Calculations on the fluorine–magnesium complex (F_O–Mg_Hf) in HfZrO₄ in Pc (polar orthorhombic phase, Hf and Zr in alternate (001) planes, charge 0, spin 1/2, on the O site with 1 Hf and 2 Zr at a mean 2.11 Å, about C1 symmetry, nucleus: F with 2 Zr at 2.11 to 2.25 Å and 1 Mg at 2.28 Å, part of the defect, 3.03 Å from the atom with the most spin) with DFT-HSE06 (remark: this charge is never the stable one; in a test radical the isotropic part was over 25% off the all-electron value) yield a principal value of A(¹⁹F) with the smallest magnitude of -5.28 MHz, an intermediate-magnitude principal value of the ¹⁹F hyperfine tensor of -5.35 MHz, a largest-magnitude principal value of the ¹⁹F hyperfine tensor of 7.55 MHz and a core contribution to the ¹⁹F Fermi-contact hyperfine coupling of -1.37 MHz.